Simulation summary

At the r2SCAN with a full core hole level, an O atom (neighbours Zn at 2.08 Å (which has 4 O), In at 2.18 Å (6 O), In at 2.19 Å (5 O), In at 2.27 Å (5 O)) in low-density a-InGaZnO4 model with ρ = 4.75 g·cm⁻³ (undefected host, quenched structure no. 3, broadening width 1 eV, energies corrected to reproduce the experimental peak in ZnO) (remark: such values missed their lab check; a learned potential made the glass) shows an onset of the O K-edge absorption (where the cross-section reaches 0.25 Mb) of 531.71 eV, a centroid of the O K-edge absorption (over 528 to 548 eV) of 538.02 eV, a peak energy of the O K-edge absorption (1st of 3 peaks) of 533.1 eV, a peak energy of the O K-edge absorption (2nd of 3 peaks) of 537.6 eV and a peak energy of the O K-edge absorption (3rd of 3 peaks) of 539.3 eV.